Formula	Symmetry	System	Method	Remark	Result
Au1 Co4 Sc1	F-43m	-	r²SCAN	-	length of lattice vector a 6.837 Å; mass density 9.927 g/cm3; average nearest-neighbor distance ⟨d<sub>NN</sub>⟩ 2.544 Å; mean separation ⟨d⟩ between scandium and its 16 closest neighbors 2.865 Å
(10-10)-oriented F6 Mo1 V1 surface	R-3	4.5 Å film	r²SCAN	-	γ<sub>surf</sub> 0.64 J/m^2
Cd3HgZn2Se6	Cm	neutral Se vacancy (next to 2 Cd and 2 Zn), 36-atom cell	HSE	-	calculated largest energy gap near the Fermi level 1.511 eV; calculated energy of the lowest unoccupied state relative to the highest occupied state 1.511 eV
(001)-oriented Al2 Pd5 surface	C2/c	3.6 Å film	r²SCAN	-	work function φ 4.38 eV
(010)-oriented Al1 Ga2 Li3 O6 surface	Cm	13.8 Å film	DFT-LDA	-	electron affinity χ 4.56 eV
(100)-oriented Co1 La1 N3 surface	P-1	8.1 Å film	HSE	-	calculated energy gap 1.61 eV
Ga4 In1 N2 P2 Sb1	Imm2	-	r²SCAN	-	mass density 5.452 g/cm3; average nearest-neighbor distance ⟨d<sub>NN</sub>⟩ 2.145 Å; length of lattice vector a 3.479 Å; lattice constant b 19.68 Å; cell parameter along the c axis 5.388 Å; mean separation ⟨d⟩ between phosphorus and its 4 closest neighbors 2.332 Å
At1 O6 Rh1 Sr1	P312	-	PBE0	doubtful	calculated largest energy gap near the Fermi level 2.222 eV
Br5 Cl1 K1 Mg1 Sb1	P1	-	GGA-PBEsol	-	mean high-frequency relative permittivity 3.628; n<sub>∞</sub> (orientational average) 1.905
Cr1 Pt4	C2/m	V<sub>Cr</sub><sup>0</sup>, 30-atom cell	GGA-PBEsol	-	density of states N(E) averaged over approximately E<sub>F</sub> ± 0.4 eV 1.246 states/eV per atom; spin polarisation of the electronic states near the Fermi level 3.69 %; total spin magnetic moment of the cell 2.685 Bohr magnetons; largest local spin magnetic moment μ<sub>spin</sub> 2.396 Bohr magnetons
Ba1 Ga1 Mg1	P4/nmm	Sn<sub>Ga</sub>, 1 in 8	optPBE-vdW	-	density of states N(E) averaged over approximately E<sub>F</sub> ± 0.4 eV 0.717 states/eV per atom
Fr1 Ga1 P1	Immm	V<sub>Fr</sub><sup>0</sup>, 30-atom cell	r²SCAN	-	density of states N(E) averaged over approximately E<sub>F</sub> ± 0.4 eV 0.209 states/eV per atom